DFT results

Crystal & System & Functional & Remark & IR intensity per cell from the dynamic dipole normal to the surface [km/mol] \\
\hline
Ru(0001), with a quarter layer of O in hcp hollows (2×2) & band of the symmetric C-H stretch of CH3 bonded to N (one mode per cell) at the reacting site after the step SiMe3(NMe2) → SiMe3* + NMe2*, 1.0 nm² cell & r²SCAN+rVV10 & not checked against measurements; the product may have lower forms & 10 \\
α-cristobalite SiO$_2$(101) slab bearing 4.9 single silanols (≡Si-OH) per square nanometer of surface & band of the Ta-O stretch of OH bonded to Ta (the lower in wavenumber of 2 such; one mode per cell) at the reacting site before the step Ta-O-H* + HfCl4 → Ta-O-HfCl3* + HCl (earlier: TaCl5 binds at O-H and loses Cl as HCl, then H2O replaces the grafted group's Cl with OH, releasing HCl (four times)), 1.6 nm² cell & r²SCAN+rVV10 & not checked against measurements & 20 \\
(001)-oriented silicon (2×1 surface, bare apart from the active site) & band of the Si-Cl stretch of Cl bonded to Si (one mode per cell) at the reacting site before the step Cl* + H* → HCl(g) (at the two atoms of one dimer (Si-Cl and C-H)), 2.4 nm² cell & rev-vdW-DF2 & not checked against measurements & 29 \\
amorphous HfO2 with 6.7 OH per nm² & band of the antisymmetric Si-C stretch of CH3 bonded to Si (mixed with the rock of CH3 bonded to Si; 2 modes per cell) at the reacting site after the step O-H* + SiMe3(NMe2) → O-SiMe3* + HNMe2, 1.2 nm² cell & DFT-PBEsol & not checked against measurements; one small patch, and a learned potential made the glass; the product may have lower forms & 0.4 \\
β-Si$_3$N$_4$(10$\bar{1}$0) (NH$_2$: 4.5 nm⁻², NH: 4.5 nm⁻²) & band of the scissor of NH2 bonded to Hf and Si (mixed with the scissor of NH2 bonded to Si; one mode per cell) at the reacting site after the step N-H* + HfCl4 → N-HfCl3* + HCl, 1.3 nm² cell & DFT-PBEsol & not checked against measurements; the product may have lower forms & 16 \\